Computed values

Calculations on Pt2Al3 (P-3m1) with r2SCAN+rVV10 yield a crystal cohesive energy of 5.75 eV per atom.